DFT results

formula  system  theory  remark  shortest bond from adsorbate O to surface Mo [Å]
OH on an otherwise clean Mo(110) surface  coverage 0.89 per nm², intact  rev-vdW-DF2  -  2.14
acetone adsorbed on bare β-Mo2N(001)  coverage 0.69 per nm², intact  rev-vdW-DF2  the surface is metastable, as it has a lower form  2.14